Crystal, Case, Theory, Remark, BE(C 1s) relative to E_vac of the surface prior to adsorption (single-line experimental calibration) [eV]
α-cristobalite SiO2(101) surface with 4.9 single silanol groups per nm², "C atom (in a molecule with no bond to the surface; bonded to 3 H and C; one of 3 alike) of intact adsorbed Sb(OEt)3, at a coverage of 0.61/nm²", HSE06 ΔSCF on r²SCAN+rVV10 geometries, "its lab check passed, but had no case like this; less sure, as electrons probably drifted into a level that the hole pulls down", 290.43